Calculated properties

The C(N)-C(B) complex in hexagonal BN (at the measured lattice, charge -1, spin 1/2, about C2v symmetry) was studied in HSE, where its total spin population on the B atoms equals 0.49 electrons, its total spin population on the C atoms equals 0.43 electrons and its total spin population on the N atoms equals 0.07 electrons.